DFT results

BeGeSb₂ in I-42d, fluorine in an interstitial position (Fᵢ)
functional: the study of a defect (r²SCAN+rVV10, against HSE06's band edges)
defect formation enthalpy at mid-gap E_F under the growth conditions most favourable to the defect: 3.13 eV
ΔE_f of the interstitial (E_F at mid-gap, μ of the pure element): -2.16 eV

Co₃Fe₂Mn in P4/mmm, compare: elements
functional: PBEsol
V_0 (PBEsol): 11.13 A^3/atom
E_form at the PBEsol level: 0.011 eV per atom
highest PBEsol on-site magnetic moment: 2.93 μ_B

Pd3Pt2Sb in Cmmm
functional: r2SCAN
ρ_calc: 14.52 g/cc
signed distance to the hull of all other phases (positive above): 30 meV/atom
E_coh: 4.61 eV per atom
D(E_F): 0.63 per eV per atom

Cd₂MgSe₂S in Imm2
functional: r²SCAN+rVV10
ρ_calc: 4.62 g/cc
signed distance to the hull of all other phases (positive above): 48 meV/atom
E_coh: 3.16 eV per atom

Au2Sb3 in R-3m, (10-11) surface
functional: r²SCAN+D4
E_vac − E_F: 4.86 eV

Fe₂MnGe₃ in Cmmm, dilute limit of P doping
functional: r2SCAN
ΔH_sol(P): -0.10 eV
phosphorus solution energy E_sol at saturation: 1.24 eV
P impurity relaxation volume Ω_rel: -1.7 Å3
enthalpy of solution at saturation relative to that from the pure element: 1.35 eV

Ba2LaAsO6 in Fm-3m, elements: metals
functional: PBEsol
lowest energy change on exchanging the positions of two dissimilar atoms: 1.96 eV

Pd4Ag3 in R-3m, (10-14) surface
functional: r2SCAN
E_vac − E_F: 4.79 eV

Pd₆MnSb(201) surface in P4/mmm
functional: r2SCAN
ΔE_C* (r2SCAN): 3.225 eV
CH₃ adsorption energy using the regularized-restored SCAN (r²SCAN) functional: 0.98 eV
r2SCAN adsorption energy of C relative to that of CH₃: 2.24 eV

SnInCuS₄(001) surface in P4₁22
functional: r²SCAN+rVV10
surface formation energy: 0.56 J/m²

Co47PdGa16 in Fmm2
functional: r2SCAN
V/N: 11.5 A^3/atom

Lu11Y12TaO26(O2)11 in P1, (001) surface
functional: r2SCAN
surface formation energy: 1.07 J/m²

ZrTe in P4/nmm, (001) surface
functional: r²SCAN+D4
E_vac − E_F: 3.65 eV

Sc2O2S in P63/mmc
functional: r²SCAN+rVV10
bulk elastic modulus: 154 GPa

Sr₂CuP₂O₈(001) surface in C2/m
functional: r2SCAN
VBM depth below vacuum: 6.13 eV

HgTb₄S₂ in Cmcm
functional: r2SCAN
V/N: 24.9 A^3/atom

ordered Cd₀.₅Zn₀.₅GeP₂ in I-4, germanium-site bismuth (Bi_Ge)
functional: r²SCAN, against HSE06's band edges
depth of the donor charge transition level from the CBM: 1.00 eV
acceptor ionization energy ΔE_A from the valence band edge: 1.38 eV
ionization energy of the deepest defect level, measured from the nearer band edge: 0.84 eV

Bi₄O₇ in P-1
functional: HSE06
net magnetization: 0.00 Bohr magnetons per atom

GaMgF₅ in P-1
functional: r2SCAN
weighted surface energy γ̄ (Wulff shape): 0.569 J/m²
fraction of the Wulff shape covered by the predominant {hkl} family: 31 %
flatness of the Wulff polyhedron: 1.3
elongation of the equilibrium morphology: 1.25
sphericity (Wulff construction): 0.89
formation energy of a 5-nanometer particle: -3.206 eV per atom

MgB₇ in Imma
functional: PBEsol
ρ_calc: 2.66 g/cc
signed distance to the hull of all other phases (positive above): -36 meV/atom
measured: density = 2.59 g/cm³ (MgAlB14 type, powder)

W₂AgYO₈ in C2/m
functional: r2SCAN
net magnetization: 0.00 Bohr magnetons per atom

Ir2NbAl in P4/mmm, (102) surface
functional: RPBE
CO adsorption energy (RPBE): -1.916 eV

Zn₄Pt₂U in P4₂/mnm, neutral zinc vacancy (V_Zn), Zn-rich
functional: r2SCAN
E_form: 1.23 eV

Sc₃P₂ in Pnma
functional: r²SCAN+rVV10
elongation of the equilibrium morphology: 1.16
flatness of the Wulff polyhedron: 1.02
fraction of the Wulff shape covered by the predominant {hkl} family: 20 %
weighted surface energy γ̄ (Wulff shape): 1.50 J/m²
formation energy of a 5-nanometer particle: -1.220 eV per atom
sphericity (Wulff construction): 0.95